First-principles data

- Ru3RhAl4 (space group P4/mmm), (110) surface, 6.3 Å film: r2SCAN+SOC vacuum work function 4.75 eV